First-principles data

According to r2SCAN, the oxygen-vacancy–nitrogen complex near the interface of Al2O3-capped In0.5Ga0.5As(110) (within the amorphous Al2O3 network, 0.3 Å beyond interface 1, where the upper (110) surface of In0.5Ga0.5As joins it) (remark: one site in one model; shallow levels aren't counted; includes a wider rearrangement of the stack) has a sole stable charge state within the In0.5Ga0.5As band gap of 0.00 e. According to HISS, a near-interface V_As in a pseudomorphic In0.5Al0.5As/In0.5Ga0.5As(001) heterostructure (depth in In0.5Al0.5As = 8.1 Å relative to interface 2, first-shell neighbours 2×Al, 2×In) (remark: one site in one model; shallow levels aren't counted) has a sole stable charge state within the In0.5Ga0.5As band gap of 1 e.